HSE06 run on Al2 Se1 Te1 (space group No. 160) finished: calculated band gap = 1.72 eV
r2SCAN run on Mo2 V3 W6 (space group No. 12), (710) slab finished: surface energy γ = 3.47 J m⁻²